Computed values

Within r²SCAN on r²SCAN+rVV10 geometries, a C atom (bonded to 2 H, N and C; C-N 1.48 Å, C-C 1.52 Å) of intact adsorbed Hf(NEtMe)4 on bare (111) surface of cubic bixbyite In2O3 (coverage 0.56 per nm²) is found to have a Bader charge of C (ground state) of 0.24 e, a Bader charge of C (with the core hole, counting its charge) of -0.82 e and an adsorbate's gain of Bader electrons with the core hole (which overstates the charge transfer) of 0.17.

Within r²SCAN on r²SCAN+rVV10 geometries, a C atom (in C3H7O2V; bonded to H, O and 2 C) of the adsorbed product of the step O-VO(OiPr)2* + H → O-VO(OiPr)* + iPrOH (earlier: VO(OiPr)3 binds at O-H and loses OiPr as iPrOH) on α-cristobalite SiO2(101) surface with 4.9 single silanol groups per nm² (coverage 0.61 per nm²) (remark: the product may have lower forms) is found to have a Bader charge of C (ground state) of 0.51 e, a Bader charge of C (with the core hole, counting its charge) of -0.55 e and an adsorbate's gain of Bader electrons with the core hole (which overstates the charge transfer) of 0.13.

A C atom (in CO; bonded to O, and to 3 Pt of the surface; one of 2 alike) of the adsorbed product of the step Co(C5H5)(CO)* → Co(C5H5)* + CO* (earlier: CoCp(CO)2 dissociates at its bond to CO) on bare Pt(111) surface (coverage 0.94 per nm²) was studied in r²SCAN on r²SCAN+rVV10 geometries (remark: the program warned about the relaxation's electronic state; the product may have lower forms), where its Bader charge of C (ground state) equals 0.88 e, its Bader charge of C (with the core hole, counting its charge) equals 0.12 e, its adsorbate's gain of Bader electrons with the core hole (which overstates the charge transfer) equals 1.20 and its range of the initial-state C 1s shifts over the like atoms (highest less lowest) equals 0.09 eV.

Within r²SCAN on r²SCAN+rVV10 geometries, a C atom (bonded to O, and to Hf of the surface) of intact adsorbed CO on clean m-HfO2(-111) (coverage 0.76 per nm²) is found to have a Bader charge of C (ground state) of 1.12 e.

A C atom (bonded to H and 2 C; C-C 1.37 to 1.43 Å) of intact adsorbed Ru(EtCp)2 on Si0.5Ge0.5(100)-p(2×2) (clean, asymmetric-dimer model) (coverage 0.82 per nm²) was studied in r²SCAN on r²SCAN+rVV10 geometries (remark: one random arrangement of the alloy; partly dissociated, with a bond stretched by over 18%), where its Bader charge of C (ground state) equals -0.14 e.

Within r²SCAN on r²SCAN+rVV10 geometries, a C atom (bonded to 2 H and O, and to Si of the surface) of intact adsorbed HCHO on bare C54-TiSi2(001) (coverage 0.64 per nm²) (remark: the thin slab distorts; the surface is metastable, as it has a lower form) is found to have a Bader charge of C (ground state) of -0.17 e, a Bader charge of C (with the core hole, counting its charge) of -0.81 e and an adsorbate's gain of Bader electrons with the core hole (which overstates the charge transfer) of 0.48.

Within r²SCAN on r²SCAN+rVV10 geometries, a C atom (in C5HF4O2; bonded to H and 2 C, and to 2 Ti of the surface) of reacted hexafluoroacetylacetone (enol) (split into C5HF4O2 (on Ti), 2 × F (on Ti) and H (on Ti)) on bare Ti(0001) surface (coverage 0.84 per nm²) (remark: other products may be lower) is found to have a Bader charge of C (ground state) of -0.27 e, a Bader charge of C (with the core hole, counting its charge) of -1.14 e and an adsorbate's gain of Bader electrons with the core hole (which overstates the charge transfer) of 0.57.

Within r²SCAN on r²SCAN+rVV10 geometries, a C atom (in C6H17HfN2O; bonded to 3 H and C; one of 2 alike) of the adsorbed product of the step O-Hf(NEtMe)3* + H2O → O-Hf(NEtMe)2(OH)* + HNEtMe (earlier: Hf(NEtMe)4 binds at O-H and loses NEtMe as HNEtMe) on hydroxylated hexagonal La2O3(0001) (10.0 OH/nm²) (coverage 0.83 per nm²) (remark: one of several forms of this termination; the surface is metastable, as it has a lower form; the product may have lower forms) is found to have a Bader charge of C (ground state) of 0.02 e and a range of the initial-state C 1s shifts over the like atoms (highest less lowest) of 0.28 eV.

A C atom (in C4H10AlO4; bonded to 3 H and C; one of 2 alike) of the adsorbed product of the step O-AlMe(OiPr)* + O3 → O-AlMe(OCMe2-OOOH)* (earlier: AlMe2(OiPr) monomer binds at O-H and loses Me as CH4) on hydroxylated α-Al2O3(0001) surface with 15.3 bridging OH groups per nm² (coverage 0.73 per nm²) was studied in r²SCAN on r²SCAN+rVV10 geometries (remark: the product may have lower forms), where its Bader charge of C (ground state) equals 0.01 e, its Bader charge of C (with the core hole, counting its charge) equals -1.10 e, its adsorbate's gain of Bader electrons with the core hole (which overstates the charge transfer) equals 0.07 and its range of the initial-state C 1s shifts over the like atoms (highest less lowest) equals 0.26 eV.

Within r²SCAN on r²SCAN+rVV10 geometries, a C atom (in CH3; bonded to 3 H, and to Si of the surface) of reacted InMe3 (split into CH3In (on C and Si), CH3 (on Si) and CH3 (on C)) on 4H-SiC slab with a bare (11-20) face (coverage 0.93 per nm²) (remark: other products may be lower) is found to have a Bader charge of C (ground state) of -0.75 e, a Bader charge of C (with the core hole, counting its charge) of -1.37 e and an adsorbate's gain of Bader electrons with the core hole (which overstates the charge transfer) of 0.26.

Within r²SCAN on r²SCAN+rVV10 geometries, a C atom (bonded to H and 2 C, and to Ga of the surface) of intact adsorbed hexafluoroacetylacetone (enol) on clean GaN(10-10) (coverage 1.01 per nm²) (remark: at best metastable, as a reacted form is lower) is found to have a Bader charge of C (ground state) of -0.22 e, a Bader charge of C (with the core hole, counting its charge) of -1.22 e and an adsorbate's gain of Bader electrons with the core hole (which overstates the charge transfer) of 0.37.

Interstitial C in NiSi [Pnma] (most stable site, C next to 3 Si and 3 Ni) was studied in DFT-r2SCAN, where its Bader charge of C equals -2.00 e and its Bader volume of C equals 11.1 Å³.

Within r²SCAN on r²SCAN+rVV10 geometries, a C atom (in C12H31MoN4, which has no bond to the surface; bonded to N and 3 C; one of 2 alike) of reacted Mo(NtBu)2(NMe2)2 (turned into C12H31MoN4 (with H from the slab, with no bond to the surface)) on Ru(0001) fully covered with fcc-site H (coverage 0.63 per nm²) (remark: other products may be lower) is found to have a Bader charge of C (ground state) of 0.42 e and a range of the initial-state C 1s shifts over the like atoms (highest less lowest) of 0.33 eV.

Within r²SCAN on r²SCAN+rVV10 geometries, a C atom (bonded to 3 H and Si; C-Si 1.85 Å; one of 2 alike) of intact adsorbed SiMe3(NMe2) on Si(111)-2×2 with adatoms plus rest atoms, clean (coverage 0.65 per nm²) (remark: the real surface's full reconstruction is left out) is found to have a Bader charge of C (ground state) of -0.79 e, a Bader charge of C (with the core hole, counting its charge) of -1.45 e and an adsorbate's gain of Bader electrons with the core hole (which overstates the charge transfer) of 0.12.

Within r²SCAN on r²SCAN+rVV10 geometries, a C atom (in C4H8O; bonded to 3 H and C) of reacted butanal (turned into C4H9O2 (with OH from the slab, on Ti)) on surface-hydroxylated anatase TiO2(001) (4.7 OH_t/nm²) (coverage 0.78 per nm²) (remark: the real surface's full reconstruction is left out; other products may be lower) is found to have a Bader charge of C (ground state) of 0.02 e, a Bader charge of C (with the core hole, counting its charge) of -1.10 e and an adsorbate's gain of Bader electrons with the core hole (which overstates the charge transfer) of 0.10.

A C atom (in CO; bonded to O, and to Al of the surface) of the adsorbed product of the step Co(C5H5)(CO)* → Co(C5H5)* + CO* (earlier: CoCp(CO)2 dissociates at its bond to CO) on bare Al(111) surface (coverage 0.91 per nm²) was studied in r²SCAN on r²SCAN+rVV10 geometries (remark: the product may have lower forms), where its Bader charge of C (ground state) equals 0.63 e, its Bader charge of C (with the core hole, counting its charge) equals -0.04 e and its adsorbate's gain of Bader electrons with the core hole (which overstates the charge transfer) equals 1.10.